DFT results

Q: What does PBEsol give for Ru substituting for Fe in Mo2FeB2 in P4/mbm (1 in 6)?
A: The electronic density of states near the Fermi level (within about 0.4 eV) is 0.573 states/eV per atom, the spin polarization near the Fermi level is -17.65 %, the total spin moment m_s of the cell is 9.631 Bohr magnetons and the maximum spin magnetic moment on a single atom is 1.711 Bohr magnetons.